{"formula": "Sn3ZnO4", "sg": "No. 25", "xc": "r2SCAN+D3(BJ)", "electron effective mass m* [m0]": 0.47}
{"formula": "AlCu", "sg": "No. 187", "case": "Li_Cu center, 1-in-18 replacement", "xc": "DFT (r2SCAN)", "remark": "doubtful", "N(E) within ~0.4 eV of EF [states/eV per atom]": 0.208}
{"formula": "HfTiV2O8", "sg": "C222", "xc": "DFT (PBEsol)", "remark": "doubtful: the cell and its end members may not have kept one structure", "enthalpy of mixing ΔH_mix from the I-4m2 end members TiVO4 and HfVO4 [meV per atom]": 0.195}
{"formula": "(110) YScN2 surface", "sg": "No. 123", "case": "7.0 Å slab", "xc": "hybrid DFT (HSE06)", "IP [eV]": 3.66}
{"formula": "Sc3AlN4", "sg": "No. 12", "case": "neutral v_Al center, 32-atom host supercell", "xc": "DFT (r2SCAN)", "remark": "doubtful: the moment doesn't fit the electron count, so bands are partly filled on this k-mesh", "computed width of the largest electronic gap close to EF [eV]": 0.871, "computed highest occupied to lowest unoccupied eigenvalue gap [eV]": 0.000}
{"formula": "BiSb", "case": "(11-20) film, about 9 Å thick, with Sn for the outermost Sb", "xc": "DFT (PBEsol)", "computed bandgap [eV]": 0.00}
{"formula": "MgCdTe2", "sg": "No. 156", "case": "Sb_Te center (next to 3 Cd and 1 Mg), 1-in-18 replacement", "xc": "DFT (r2SCAN)", "remark": "doubtful", "total spin magnetic moment of the cell [Bohr magnetons]": 0.999}
{"formula": "Li3In", "sg": "Fm-3m", "case": "(110) surface, 4.7 Å film", "xc": "RPBE", "computed bandgap [eV]": 0.00}